Simulation summary

According to r²SCAN, an O atom (bonded to 2 In, 1 Ga and 1 Zn; 3.53 Å from the defect) at an O vacancy (charge 0; the missing O was bonded to 3 In and 1 Ga; nearest metals In at 1.6 Å, In at 2.2 Å, In at 2.5 Å, Ga at 2.6 Å and Zn at 3.4 Å) in low-density a-InGaZnO4 (ρ = 4.75 g/cm³) (remark: such values missed their lab check; a learned potential made the glass) has a C_Q (e²qQ/h) of ¹⁷O of -1.86 MHz and a quadrupolar asymmetry parameter η_Q of 0.60.